DFT results

Within r2SCAN, Rh3ZnAl2 in P-3m1 is found to have a lowest intraband plasma frequency over all polarization directions of 4.11 eV, a plasma frequency maximized over polarization directions of 5.39 eV, an rms group velocity of electrons at the Fermi energy of 7.94 10⁵ m/s, a ρλ product of 16.9 10⁻¹⁶ Ω m², a ρλ figure of merit along the optimum axis of 15.2 10⁻¹⁶ Ω m² and a ρ_0λ along the worst transport axis of 22.1 10⁻¹⁶ Ω m².

Within r2SCAN+rVV10, cesium hexafluoroniobate (CsNbF6) in R-3 is found to have a pressure derivative of the average refractive index (dn/dP) of 24.68 10⁻³ per GPa, a maximum M_2 (longitudinal acoustic mode) of 17.45 10⁻¹⁵ s³/kg and a largest Brillouin scattering figure of merit n⁷p²/ρv of 162 10⁻⁹ m² s/kg.

Within a learned potential, at 300 K with vibrations, on a structure that the potential relaxed and DFT didn't, CaPrPdZn3 in Cm is found to have a MLIP atomic volume at 300 K with phonon contributions of 21.05 Å3/atom.

Li2MgO2 in Pbcn was studied in r2SCAN, where its shear modulus equals 51.8 GPa and its Young's modulus of elasticity equals 125 GPa.

RaSbO3 in Fm-3m was studied in r2SCAN+rVV10, where its ΔE_f equals -2.22 eV/atom.

Within PBEsol, ε-dititanium nitride is found to have a phonon-limited resistivity along the most conductive direction at 300 K of 11.96 μΩ-cm, a ratio of the largest to the smallest principal resistivity of 2.63 and a ρ(300 K) for 8 nm × 8 nm wire of 18.0 μΩ-cm.

Within r2SCAN, CsCo2Sb2 in I4/mmm (spin-paired calculation) is found to have an atomic volume of 25.7 Å3/atom.

Within r2SCAN, cesium tin chloride (CsSnCl3) in R3m is found to have an optical dielectric constant of 4.51.

Ti3Cd2 in I4/mmm was studied in anisotropic Eliashberg theory in PBEsol, where its superconducting critical temperature T_c (anisotropic Migdal–Eliashberg) equals 0.2 K.

LiClO4 in Pna21 was studied in r2SCAN, where its static relative permittivity equals 6.3.

Within r2SCAN, aluminum phosphide (AlP) in P42/mnm is found to have a magnetization M of 0.00 μ_B/atom.

Within r2SCAN, tricalcium disilicate (Ca3Si2O7) in P21/c is found to have an optical dielectric constant of 2.80, a frequency of the lowest-lying optical mode of 61 cm^-1, a maximum zone-center phonon frequency with LO-TO splitting of 1057 cm^-1 and a dielectric factor 1/ε∞ − 1/ε0 in the Fröhlich coupling of 0.246.